Calculated properties

1. W2PtNi (space group Pmmm): DFT (PBE) a 2.702 angstrom, b-axis lattice constant 3.994 angstrom, cell parameter along the c axis 5.412 angstrom, theoretical density 17.66 g/cm³, avg. NN distance r$_{NN}$ 2.632 angstrom